Calculated properties

compound & symmetry & functional & formation energy from the elements [eV atom⁻¹] \\
\hline
Mo2Cr3 & I4/mmm & r²SCAN & 0.25 \\
Hg$_{5}$S$_{3}$SeTe & R3m, #160 & PBEsol & -0.06 \\